Simulation summary

Calculations on the (112) surface of ordered MnCoNiSn₀.₅Ge₀.₅ [P-4m2] with DFT-r2SCAN yield an E_surf of 1.58 J/m².
Calculations on the (112) surface of CdZn3Sn4N8 [P-4] with r2SCAN+rVV10 (remark: may be polar) yield an E_surf of 2.12 J/m².
Calculations on the (100) surface of LaCu₂O₄ [C2/c] with r2SCAN+U+rVV10 (remark: perhaps lowered by a distortion) yield an E_surf of 1.57 J/m².
Calculations on the (010) surface of Rb₂GeBr₄ [P2₁/m] with DFT-r2SCAN (remark: may be polar) yield an E_surf of 0.38 J/m².
With r2SCAN+rVV10, we obtain for the (31-1) surface of Bi₂O₅ [C2/c] an E_surf of 0.61 J/m².
With DFT-r2SCAN, we obtain for the (301) surface of HgZn2Si3As6 [I212121] an E_surf of 0.68 J/m².
Calculations on the (112) surface of CaAu₂Ge₂ [I4/mmm] with DFT-r2SCAN yield an E_surf of 0.70 J/m².
Calculations on the (10-10) surface of AgBe₂AlO₄ [P-3m1] with r2SCAN+rVV10 yield an E_surf of 1.48 J/m².
With r2SCAN+U+rVV10, we obtain for the (100) surface of Ni(NO₃)₂ (nickel(II) nitrate) [Pa-3] an E_surf of 0.54 J/m².
With r2SCAN+rVV10, we obtain for the (100) surface of W₂Re₃O₂N₈H₅ [Cm] (remark: may be polar) an E_surf of 5.22 J/m².
With r2SCAN+D4, we obtain for the (001) surface of Ta2Se [P4/nmm] an E_surf of 0.20 J/m².
With r2SCAN+rVV10, we obtain for the (001) surface of Li₂TlMgSbSe₄ [Cm] (remark: may be polar) an E_surf of 0.41 J/m².
Calculations on the (20-21) surface of Ta₂WC₃ [P-6m2] with DFT-r2SCAN yield an E_surf of 2.94 J/m².
Calculations on the (023) surface of Y₂GaHf₃N₃ [Cmcm] with DFT-r2SCAN yield an E_surf of 1.96 J/m².
Calculations on the (22-1) surface of Li₈Th₃HfTe₁₂ [C2] with DFT-r2SCAN yield an E_surf of 0.36 J/m².
Calculations on the (211) surface of Ra2InSb2F [P42/mcm] with r2SCAN+rVV10 yield an E_surf of 0.55 J/m².
Calculations on the (100) surface of PtAg₂ [C2/m] with r2SCAN+rVV10 yield an E_surf of 1.52 J/m².
Calculations on the (001) surface of HgBeTe₂ [I-42d] with r2SCAN+rVV10 yield an E_surf of 0.49 J/m².
Calculations on the (001) surface of GaZr6N4 [Cmcm] with DFT-r2SCAN yield an E_surf of 1.97 J/m².
With DFT-r2SCAN, we obtain for the (111) surface of ordered Ta₀.₅Nb₀.₅B [Amm2] an E_surf of 3.24 J/m².
Calculations on the (010) surface of epsilon-Cu₃Sn [Pmmn] with DFT-r2SCAN yield an E_surf of 1.00 J/m².
With DFT-r2SCAN, we obtain for the (10-11) surface of Ga₁₃SbAs₇P₇ [R3] (remark: may be polar) an E_surf of 0.67 J/m².
With DFT-PBEsol, we obtain for the (10-11) surface of Pt₂ZrAl [P6₃/mmc] an E_surf of 2.19 J/m².
With DFT-r2SCAN, we obtain for the (10-11) surface of D024 HfPd₃ [P6₃/mmc] an E_surf of 2.05 J/m².
With DFT-r2SCAN, we obtain for the (131) surface of TaW₄Pt₇ [C2] an E_surf of 2.41 J/m².
Calculations on the (110) surface of Al₁₂C₅S₈ [I-4] (same orientation, cut at a different position) with r2SCAN+rVV10 yield an E_surf of 1.58 J/m².
Calculations on the (301) surface of NiCu₁₇P₉ [I-4m2] (ISPIN = 1) with DFT-r2SCAN yield an E_surf of 0.83 J/m².
With DFT-r2SCAN, we obtain for the (01-12) surface of Pb₂La₁₅Ga₂Al₁₃O₄₈ [R3] (remark: may be polar) an E_surf of 1.55 J/m².
Calculations on the (0001) surface of TlNi₂GeO₃(AsO₄) [R-3] with r2SCAN+U yield an E_surf of 0.07 J/m².
Calculations on the (0001) surface of Y₃Co₈Ge [P6₃/mmc] with DFT-r2SCAN yield an E_surf of 1.58 J/m².
Calculations on the (310) surface of Na4RhH5 [I4/m] with r2SCAN+rVV10 yield an E_surf of 0.21 J/m².
Calculations on the (001) surface of Cu₃Al₁₀Se₁₇ [C2] with DFT-r2SCAN yield an E_surf of 0.48 J/m².